DFT results

Compound	Space group	Case	Method	Remark	Result
β-silicon nitride	P6₃/m	iron replacing silicon	r2SCAN with HSE06 band edges	-	number of unpaired electrons (q = +1) 1; number of unpaired electrons (q = 0) 4; number of unpaired electrons (q = -1) 5; number of unpaired electrons (q = -2) 4
cubic calcium titanate	Pm-3m	(100)-oriented surface, outermost layer CaO, subsurface TiO₂, from the bulk band edges	r2SCAN	-	E_vac − E_CBM 2.31 eV
Cu₂CdSnSeS₃	I-42m	random solid solution	r2SCAN	-	average first-neighbour Cu–Se interatomic distance 2.45 Å; average first-neighbour Cu–S interatomic distance 2.31 Å; average first-neighbour Cd–Se interatomic distance 2.64 Å; average first-neighbour Cd–S interatomic distance 2.55 Å; average first-neighbour Sn–Se interatomic distance 2.55 Å; average first-neighbour Sn–S interatomic distance 2.45 Å
Ba₄MgSi₂N₆	Fddd	nitrogen vacancy, Wyckoff site 32h, x = 0.09, y = 0.37, z = 0.44	r2SCAN with HSE06 band edges	further charges may be stable	(+3/+2) CTL above the VBM 0.36 eV; (+3/+2) CTL below the CBM 2.19 eV; (+2/+1) CTL above the VBM 0.93 eV; (+2/+1) CTL below the CBM 1.62 eV
Na2UO2(BO3)	Cmcm	(100) surface, ending in Na (out of NaO) over O (out of NaO) and UO3B	r2SCAN+U	-	outward relaxation of surface Na atoms relative to the slab center -0.67 Å
SrAu₂Si₂	I4/mmm	arsenic dissolved at low concentration	r2SCAN	it replaces Si	ΔH_sol at saturation 0.49 eV; ΔV 8.1 Å³ per solute atom
Ag₂MgGeO₄	I-4	cobalt replacing magnesium	r2SCAN with HSE06 band edges	further charges may be stable	number of unpaired electrons (q = +1) 4; number of unpaired electrons (q = 0) 3
MgTeO4	P2/c	O vacancy, site 4g at 0.24 0.12 0.59, in equilibrium with the phases into which the crystal would decompose	r2SCAN with HSE06 band edges	further charges may be stable	defect formation energy with E_F halfway between the VBM and CBM 1.12 eV